First-principles data

compound & space group & case & theory & remark & result \\
\hline
wurtzite BeO & P6$_{3}$mc & point defect $\mathrm{Cr_{Be}}$, 1 × 10^20 defects per cm^3, each with charge -1 and 5 unpaired electrons, no phonon scattering by free carriers & r2SCAN + T-matrix and Boltzmann transport & this method missed its lab check on dopants that give free carriers; the defect's scattering is probably a little low; leaves out scattering by the defect's spin or reorientation & average defect scattering rate of 3 THz phonons from the force-constant difference alone 1.1 ns⁻¹; average defect scattering rate of 4 THz phonons from the force-constant difference alone 4.5 ns⁻¹; average defect scattering rate of 6 THz phonons from the force-constant difference alone 110 ns⁻¹; average defect scattering rate of 8 THz phonons from the force-constant difference alone 160 ns⁻¹; average defect scattering rate of 12 THz phonons from the force-constant difference alone 120 ns⁻¹; average defect scattering rate of 16 THz phonons from the force-constant difference alone 140 ns⁻¹ \\
beta-Si3N4 & P63/m & C on Si's site, charge -2, C relaxed off the site, no free-carrier scattering, 1e20 defects/cm³ & PBEsol (partly with r2SCAN force constants) + T-matrix and Boltzmann transport & the same calculation in r2SCAN missed its lab check on dopants that give free carriers; the defect's scattering is probably a little low; this method makes the pure crystal's conductivity far too high & average defect scattering rate of 2 THz phonons from the force-constant difference alone 0.63 ns⁻¹; average defect scattering rate of 3 THz phonons from the force-constant difference alone 5.1 ns⁻¹; average defect scattering rate of 4 THz phonons from the force-constant difference alone 11 ns⁻¹; average defect scattering rate of 6 THz phonons from the force-constant difference alone 110 ns⁻¹; average defect scattering rate of 8 THz phonons from the force-constant difference alone 140 ns⁻¹; average defect scattering rate of 12 THz phonons from the force-constant difference alone 130 ns⁻¹ \\
diamond cubic Si & Fd-3m & interstitial Mo, neutral, 1e20 defects/cm³ & HSE06 (partly with r2SCAN force constants) + T-matrix and Boltzmann transport & the same calculation in r2SCAN missed its lab check; from a small supercell, whose images affect the defect strongly & average defect scattering rate of 1 THz phonons from the force-constant difference alone 0.032 ns⁻¹; average defect scattering rate of 1.5 THz phonons from the force-constant difference alone 0.19 ns⁻¹; average defect scattering rate of 2 THz phonons from the force-constant difference alone 0.82 ns⁻¹; average defect scattering rate of 3 THz phonons from the force-constant difference alone 18 ns⁻¹; average defect scattering rate of 4 THz phonons from the force-constant difference alone 130 ns⁻¹; average defect scattering rate of 6 THz phonons from the force-constant difference alone 140 ns⁻¹ \\
c-In$_{2}$O$_{3}$ & - & point defect $\mathrm{As_{In}}$, indium site of S$_{6}$ point symmetry, charge q = +2, scattering from mobile carriers omitted, [defect] = 1 × 10²⁶ m⁻³ & HSE06 (partly with r2SCAN force constants) + T-matrix and Boltzmann transport & the same calculation in r2SCAN missed its lab check on dopants that give free carriers; the defect's scattering is probably a little low & average defect scattering rate of 0.5 THz phonons from the force-constant difference alone 0.011 ns⁻¹; average defect scattering rate of 1 THz phonons from the force-constant difference alone 0.17 ns⁻¹; average defect scattering rate of 1.5 THz phonons from the force-constant difference alone 0.94 ns⁻¹; average defect scattering rate of 2 THz phonons from the force-constant difference alone 3.3 ns⁻¹; average defect scattering rate of 3 THz phonons from the force-constant difference alone 37 ns⁻¹; average defect scattering rate of 4 THz phonons from the force-constant difference alone 86 ns⁻¹ \\
β-Ga$_{2}$O$_{3}$ & C2/m & point defect $\mathrm{Be_{Ga}}$, tetrahedrally coordinated Ga site, charge state -1, free-carrier scattering neglected, defect concentration 1 × 10²⁰ cm⁻³ & PBEsol (partly with r2SCAN force constants) + T-matrix and Boltzmann transport & the same calculation in r2SCAN missed its lab check on dopants that give free carriers; the defect's scattering is probably a little low; the change in the bonds probably reaches beyond the atoms calculated & average defect scattering rate of 1.5 THz phonons from the force-constant difference alone 0.38 ns⁻¹; average defect scattering rate of 2 THz phonons from the force-constant difference alone 2.0 ns⁻¹; average defect scattering rate of 3 THz phonons from the force-constant difference alone 12 ns⁻¹; average defect scattering rate of 4 THz phonons from the force-constant difference alone 47 ns⁻¹; average defect scattering rate of 6 THz phonons from the force-constant difference alone 53 ns⁻¹ \\
c-BN & - & point defect $\mathrm{Al_{B}}$, neutral defects at 1e20 cm⁻³ & HSE06 (partly with r2SCAN force constants) + T-matrix and Boltzmann transport & the same calculation in r2SCAN missed its lab check & average defect scattering rate of 3 THz phonons from the force-constant difference alone 0.054 ns⁻¹; average defect scattering rate of 4 THz phonons from the force-constant difference alone 0.18 ns⁻¹; average defect scattering rate of 6 THz phonons from the force-constant difference alone 1.0 ns⁻¹; average defect scattering rate of 8 THz phonons from the force-constant difference alone 4.2 ns⁻¹; average defect scattering rate of 12 THz phonons from the force-constant difference alone 50 ns⁻¹; average defect scattering rate of 16 THz phonons from the force-constant difference alone 100 ns⁻¹ \\
α-Al2O3 & R-3c & Re on Al's site, charge +1, 3 unpaired electrons, no free-carrier scattering, 1e20 defects/cm³ & PBEsol (partly with r2SCAN force constants) + T-matrix and Boltzmann transport & the same calculation in r2SCAN missed its lab check on dopants that give free carriers; the defect's scattering is probably a little low; leaves out scattering by the defect's spin or reorientation & average defect scattering rate of 2 THz phonons from the force-constant difference alone 0.37 ns⁻¹; average defect scattering rate of 3 THz phonons from the force-constant difference alone 2.0 ns⁻¹; average defect scattering rate of 4 THz phonons from the force-constant difference alone 6.3 ns⁻¹; average defect scattering rate of 6 THz phonons from the force-constant difference alone 30 ns⁻¹; average defect scattering rate of 8 THz phonons from the force-constant difference alone 50 ns⁻¹; average defect scattering rate of 12 THz phonons from the force-constant difference alone 110 ns⁻¹ \\
wurtzite ZnO & P63mc & La on Zn's site, charge +1, no free-carrier scattering, 1e20 defects/cm³ & HSE06 (partly with r2SCAN force constants) + T-matrix and Boltzmann transport & the same calculation in r2SCAN missed its lab check on dopants that give free carriers; the defect's scattering is probably a little low & average defect scattering rate of 1.5 THz phonons from the force-constant difference alone 16 ns⁻¹; average defect scattering rate of 2 THz phonons from the force-constant difference alone 88 ns⁻¹; average defect scattering rate of 3 THz phonons from the force-constant difference alone 57 ns⁻¹; average defect scattering rate of 4 THz phonons from the force-constant difference alone 39 ns⁻¹ \\
4H-SiC & - & point defect $\mathrm{Mo_{C}}$, 4H polytype, hexagonal C site, charge state +2, Mo relaxed off-center, resembling a vacancy-interstitial pair, free-carrier scattering neglected, defect concentration 1×10²⁰ cm⁻³ & r2SCAN + T-matrix and Boltzmann transport & this method missed its lab check on dopants that give free carriers; the defect's scattering is probably a little low & average defect scattering rate of 2 THz phonons from the force-constant difference alone 0.72 ns⁻¹; average defect scattering rate of 3 THz phonons from the force-constant difference alone 4.9 ns⁻¹; average defect scattering rate of 4 THz phonons from the force-constant difference alone 36 ns⁻¹; average defect scattering rate of 6 THz phonons from the force-constant difference alone 94 ns⁻¹; average defect scattering rate of 8 THz phonons from the force-constant difference alone 180 ns⁻¹; average defect scattering rate of 12 THz phonons from the force-constant difference alone 190 ns⁻¹ \\
gallium phosphide (GaP) & - & point defect $\mathrm{S_{P}}$, +1 charge state, 1 × 10²⁰ defects per cm³, excluding phonon scattering by free carriers & r2SCAN + T-matrix and Boltzmann transport & this method missed its lab check on dopants that give free carriers; the defect's scattering is probably a little low & average defect scattering rate of 0.5 THz phonons from the force-constant difference alone 0.00092 ns⁻¹; average defect scattering rate of 1 THz phonons from the force-constant difference alone 0.018 ns⁻¹; average defect scattering rate of 1.5 THz phonons from the force-constant difference alone 0.15 ns⁻¹; average defect scattering rate of 2 THz phonons from the force-constant difference alone 1.1 ns⁻¹; average defect scattering rate of 3 THz phonons from the force-constant difference alone 17 ns⁻¹ \\
aluminum antimonide (AlSb) & - & point defect $\mathrm{N_{Sb}}$, neutral defects at 1e20 cm⁻³ & r2SCAN + T-matrix and Boltzmann transport & this method missed its lab check & average defect scattering rate of 0.5 THz phonons from the force-constant difference alone 0.014 ns⁻¹; average defect scattering rate of 1 THz phonons from the force-constant difference alone 0.57 ns⁻¹; average defect scattering rate of 1.5 THz phonons from the force-constant difference alone 8.0 ns⁻¹; average defect scattering rate of 2 THz phonons from the force-constant difference alone 41 ns⁻¹; average defect scattering rate of 3 THz phonons from the force-constant difference alone 130 ns⁻¹ \\
magnesium oxide (MgO) & - & point defect $\mathrm{P_{O}}$, -1 charge state, 1 × 10²⁰ defects per cm³, excluding phonon scattering by free carriers & PBEsol (partly with r2SCAN force constants) + T-matrix and Boltzmann transport & the same calculation in r2SCAN missed its lab check on dopants that give free carriers; the defect's scattering is probably a little low & average defect scattering rate of 2 THz phonons from the force-constant difference alone 0.32 ns⁻¹; average defect scattering rate of 3 THz phonons from the force-constant difference alone 2.3 ns⁻¹; average defect scattering rate of 4 THz phonons from the force-constant difference alone 13 ns⁻¹; average defect scattering rate of 6 THz phonons from the force-constant difference alone 340 ns⁻¹; average defect scattering rate of 8 THz phonons from the force-constant difference alone 170 ns⁻¹; average defect scattering rate of 12 THz phonons from the force-constant difference alone 260 ns⁻¹ \\
aluminum nitride (AlN) & - & point defect $\mathrm{Mn_{i}}$, +1 charge state, 1 × 10²⁰ defects per cm³, excluding phonon scattering by free carriers & r2SCAN + T-matrix and Boltzmann transport & this method missed its lab check on dopants that give free carriers; the defect's scattering is probably a little low & average defect scattering rate of 2 THz phonons from the force-constant difference alone 0.14 ns⁻¹; average defect scattering rate of 3 THz phonons from the force-constant difference alone 0.65 ns⁻¹; average defect scattering rate of 4 THz phonons from the force-constant difference alone 1.9 ns⁻¹; average defect scattering rate of 6 THz phonons from the force-constant difference alone 13 ns⁻¹; average defect scattering rate of 8 THz phonons from the force-constant difference alone 81 ns⁻¹; average defect scattering rate of 12 THz phonons from the force-constant difference alone 90 ns⁻¹ \\
cubic BAs & F-43m & O on As's site, charge +1, O relaxed off the site, no free-carrier scattering, 1e20 defects/cm³ & r2SCAN + T-matrix and Boltzmann transport & this method missed its lab check on dopants that give free carriers & average defect scattering rate of 1.5 THz phonons from the force-constant difference alone 1.3 ns⁻¹; average defect scattering rate of 2 THz phonons from the force-constant difference alone 5.1 ns⁻¹; average defect scattering rate of 3 THz phonons from the force-constant difference alone 120 ns⁻¹; average defect scattering rate of 4 THz phonons from the force-constant difference alone 120 ns⁻¹; average defect scattering rate of 6 THz phonons from the force-constant difference alone 85 ns⁻¹; average defect scattering rate of 8 THz phonons from the force-constant difference alone 88 ns⁻¹ \\
indium phosphide (InP) & - & point defect $\mathrm{Sb_{In}}$, +2 charge state, 1 × 10²⁰ defects per cm³, excluding phonon scattering by free carriers & PBEsol (partly with r2SCAN force constants) + T-matrix and Boltzmann transport & the same calculation in r2SCAN missed its lab check on dopants that give free carriers; the defect's scattering is probably a little low & average defect scattering rate of 0.5 THz phonons from the force-constant difference alone 0.0074 ns⁻¹; average defect scattering rate of 1 THz phonons from the force-constant difference alone 0.17 ns⁻¹; average defect scattering rate of 1.5 THz phonons from the force-constant difference alone 8.4 ns⁻¹; average defect scattering rate of 2 THz phonons from the force-constant difference alone 49 ns⁻¹; average defect scattering rate of 3 THz phonons from the force-constant difference alone 18 ns⁻¹ \\
zinc-blende Ge$_{0.5}$Si$_{0.5}$ & - & point defect $\mathrm{Be_{Ge}}$, ordered model, q = -2, n$_{def}$ = 1×10²⁰ cm⁻³, without phonon-carrier scattering & PBEsol (partly with r2SCAN force constants) + T-matrix and Boltzmann transport & the same calculation in r2SCAN missed its lab check on dopants that give free carriers; from a small supercell, whose images affect the defect strongly; the real, disordered material conducts heat much less well & average defect scattering rate of 0.5 THz phonons from the force-constant difference alone 0.0044 ns⁻¹; average defect scattering rate of 1 THz phonons from the force-constant difference alone 0.073 ns⁻¹; average defect scattering rate of 1.5 THz phonons from the force-constant difference alone 0.42 ns⁻¹; average defect scattering rate of 2 THz phonons from the force-constant difference alone 2.5 ns⁻¹; average defect scattering rate of 3 THz phonons from the force-constant difference alone 14 ns⁻¹; average defect scattering rate of 4 THz phonons from the force-constant difference alone 13 ns⁻¹ \\
rhombohedral zinc indium gallium oxide (ZnInGaO$_{4}$) & R3m & point defect $\mathrm{Sn_{In}}$, ordered model, q = +1, n$_{def}$ = 1×10²⁰ cm⁻³, without phonon-carrier scattering & r2SCAN + T-matrix and Boltzmann transport & this method missed its lab check on dopants that give free carriers; the defect's scattering is probably a little low; the real, disordered material conducts heat much less well & average defect scattering rate of 0.5 THz phonons from the force-constant difference alone 0.0028 ns⁻¹; average defect scattering rate of 1 THz phonons from the force-constant difference alone 0.038 ns⁻¹; average defect scattering rate of 1.5 THz phonons from the force-constant difference alone 0.16 ns⁻¹; average defect scattering rate of 2 THz phonons from the force-constant difference alone 0.46 ns⁻¹; average defect scattering rate of 3 THz phonons from the force-constant difference alone 28 ns⁻¹; average defect scattering rate of 4 THz phonons from the force-constant difference alone 9.7 ns⁻¹ \\
cubic C & Fd$\bar{3}$m & point defect $\mathrm{N_{i}}$, +1 charge state, 1 × 10²⁰ defects per cm³, excluding phonon scattering by free carriers & PBEsol (partly with r2SCAN force constants) + T-matrix and Boltzmann transport & the same calculation in r2SCAN missed its lab check on dopants that give free carriers; from a small supercell, whose images affect the defect strongly; the force constants are rough & average defect scattering rate of 4 THz phonons from the force-constant difference alone 1.0 ns⁻¹; average defect scattering rate of 6 THz phonons from the force-constant difference alone 6.8 ns⁻¹; average defect scattering rate of 8 THz phonons from the force-constant difference alone 33 ns⁻¹; average defect scattering rate of 12 THz phonons from the force-constant difference alone 130 ns⁻¹; average defect scattering rate of 16 THz phonons from the force-constant difference alone 130 ns⁻¹; average defect scattering rate of 24 THz phonons from the force-constant difference alone 92 ns⁻¹ \\
aluminum arsenide (AlAs) & - & point defect $\mathrm{O_{As}}$, q = -1, O relaxed off-site, no electron–phonon scattering, defect density 1e20 cm⁻³ & HSE06 (partly with r2SCAN force constants) + T-matrix and Boltzmann transport & the same calculation in r2SCAN missed its lab check on dopants that give free carriers; the defect's scattering is probably a little low & average defect scattering rate of 0.5 THz phonons from the force-constant difference alone 0.069 ns⁻¹; average defect scattering rate of 1 THz phonons from the force-constant difference alone 1.4 ns⁻¹; average defect scattering rate of 1.5 THz phonons from the force-constant difference alone 10 ns⁻¹; average defect scattering rate of 2 THz phonons from the force-constant difference alone 51 ns⁻¹; average defect scattering rate of 3 THz phonons from the force-constant difference alone 83 ns⁻¹; average defect scattering rate of 4 THz phonons from the force-constant difference alone 110 ns⁻¹ \\
monoclinic ZrO$_{2}$ & - & point defect $\mathrm{In_{Zr}}$, -1 charge state, 1 × 10²⁰ defects per cm³, excluding phonon scattering by free carriers & r2SCAN + T-matrix and Boltzmann transport & this method missed its lab check on dopants that give free carriers; the defect's scattering is probably a little low; the host's anharmonic force constants fit less well than usual & average defect scattering rate of 1.5 THz phonons from the force-constant difference alone 0.70 ns⁻¹; average defect scattering rate of 2 THz phonons from the force-constant difference alone 2.2 ns⁻¹; average defect scattering rate of 3 THz phonons from the force-constant difference alone 15 ns⁻¹; average defect scattering rate of 4 THz phonons from the force-constant difference alone 27 ns⁻¹; average defect scattering rate of 6 THz phonons from the force-constant difference alone 26 ns⁻¹; average defect scattering rate of 8 THz phonons from the force-constant difference alone 46 ns⁻¹ \\
zinc-blende AlP & - & point defect $\mathrm{Na_{Al}}$, -2 charge state, 1 × 10²⁰ defects per cm³, excluding phonon scattering by free carriers & r2SCAN + T-matrix and Boltzmann transport & this method missed its lab check on dopants that give free carriers; the defect's scattering is probably a little low & average defect scattering rate of 1 THz phonons from the force-constant difference alone 0.29 ns⁻¹; average defect scattering rate of 1.5 THz phonons from the force-constant difference alone 2.0 ns⁻¹; average defect scattering rate of 2 THz phonons from the force-constant difference alone 16 ns⁻¹; average defect scattering rate of 3 THz phonons from the force-constant difference alone 100 ns⁻¹; average defect scattering rate of 4 THz phonons from the force-constant difference alone 120 ns⁻¹; average defect scattering rate of 6 THz phonons from the force-constant difference alone 93 ns⁻¹ \\
Ge & - & point defect $\mathrm{Y_{Ge}}$, q = -1, Y relaxed off-site, no electron–phonon scattering, defect density 1e20 cm⁻³ & HSE06 (partly with r2SCAN force constants) + T-matrix and Boltzmann transport & the same calculation in r2SCAN missed its lab check on dopants that give free carriers; from a small supercell, whose images affect the defect strongly; rough, as an atom is too loosely held to be harmonic & average defect scattering rate of 0.5 THz phonons from the force-constant difference alone 0.31 ns⁻¹; average defect scattering rate of 1 THz phonons from the force-constant difference alone 33 ns⁻¹; average defect scattering rate of 1.5 THz phonons from the force-constant difference alone 44 ns⁻¹; average defect scattering rate of 2 THz phonons from the force-constant difference alone 130 ns⁻¹; average defect scattering rate of 3 THz phonons from the force-constant difference alone 100 ns⁻¹; average defect scattering rate of 4 THz phonons from the force-constant difference alone 81 ns⁻¹ \\
rutile SnO2 & P42/mnm & H on O's site, charge +1, no free-carrier scattering, 1e20 defects/cm³ & HSE06 (partly with r2SCAN force constants) + T-matrix and Boltzmann transport & the same calculation in r2SCAN missed its lab check on dopants that give free carriers; the defect's scattering is probably a little low & average defect scattering rate of 1.5 THz phonons from the force-constant difference alone 19 ns⁻¹; average defect scattering rate of 2 THz phonons from the force-constant difference alone 150 ns⁻¹; average defect scattering rate of 3 THz phonons from the force-constant difference alone 68 ns⁻¹; average defect scattering rate of 4 THz phonons from the force-constant difference alone 42 ns⁻¹; average defect scattering rate of 6 THz phonons from the force-constant difference alone 75 ns⁻¹; average defect scattering rate of 8 THz phonons from the force-constant difference alone 48 ns⁻¹ \\
cubic BP & - & point defect $\mathrm{S_{P}}$, +1 charge state, 1 × 10²⁰ defects per cm³, excluding phonon scattering by free carriers & PBEsol (partly with r2SCAN force constants) + T-matrix and Boltzmann transport & the same calculation in r2SCAN missed its lab check on dopants that give free carriers & average defect scattering rate of 1.5 THz phonons from the force-constant difference alone 0.0017 ns⁻¹; average defect scattering rate of 2 THz phonons from the force-constant difference alone 0.0054 ns⁻¹; average defect scattering rate of 3 THz phonons from the force-constant difference alone 0.027 ns⁻¹; average defect scattering rate of 4 THz phonons from the force-constant difference alone 0.084 ns⁻¹; average defect scattering rate of 6 THz phonons from the force-constant difference alone 0.64 ns⁻¹; average defect scattering rate of 8 THz phonons from the force-constant difference alone 2.6 ns⁻¹ \\
indium nitride (InN) & - & point defect $\mathrm{Mg_{In}}$, -1 charge state, 1 × 10²⁰ defects per cm³, excluding phonon scattering by free carriers & HSE06 (partly with r2SCAN force constants) + T-matrix and Boltzmann transport & the same calculation in r2SCAN missed its lab check on dopants that give free carriers; the defect's scattering is probably a little low & average defect scattering rate of 0.5 THz phonons from the force-constant difference alone 0.0018 ns⁻¹; average defect scattering rate of 1 THz phonons from the force-constant difference alone 0.035 ns⁻¹; average defect scattering rate of 1.5 THz phonons from the force-constant difference alone 0.20 ns⁻¹; average defect scattering rate of 2 THz phonons from the force-constant difference alone 0.70 ns⁻¹; average defect scattering rate of 3 THz phonons from the force-constant difference alone 10 ns⁻¹; average defect scattering rate of 4 THz phonons from the force-constant difference alone 7.4 ns⁻¹ \\
gallium arsenide (GaAs) & - & point defect $\mathrm{Li_{i}}$, +1 charge state, 1 × 10²⁰ defects per cm³, excluding phonon scattering by free carriers & HSE06 (partly with r2SCAN force constants) + T-matrix and Boltzmann transport & the same calculation in r2SCAN missed its lab check on dopants that give free carriers; the defect's scattering is probably a little low & average defect scattering rate of 0.5 THz phonons from the force-constant difference alone 0.0018 ns⁻¹; average defect scattering rate of 1 THz phonons from the force-constant difference alone 0.046 ns⁻¹; average defect scattering rate of 1.5 THz phonons from the force-constant difference alone 0.46 ns⁻¹; average defect scattering rate of 2 THz phonons from the force-constant difference alone 6.0 ns⁻¹; average defect scattering rate of 3 THz phonons from the force-constant difference alone 30 ns⁻¹; average defect scattering rate of 4 THz phonons from the force-constant difference alone 4.4 ns⁻¹ \\
wurtzite GaN & P63mc & Ni on Ga's site, neutral, 3 unpaired electrons, 1e20 defects/cm³ & HSE06 (partly with r2SCAN force constants) + T-matrix and Boltzmann transport & the same calculation in r2SCAN missed its lab check; leaves out scattering by the defect's spin or reorientation & average defect scattering rate of 1 THz phonons from the force-constant difference alone 0.0037 ns⁻¹; average defect scattering rate of 1.5 THz phonons from the force-constant difference alone 0.020 ns⁻¹; average defect scattering rate of 2 THz phonons from the force-constant difference alone 0.065 ns⁻¹; average defect scattering rate of 3 THz phonons from the force-constant difference alone 0.35 ns⁻¹; average defect scattering rate of 4 THz phonons from the force-constant difference alone 1.5 ns⁻¹; average defect scattering rate of 6 THz phonons from the force-constant difference alone 6.3 ns⁻¹ \\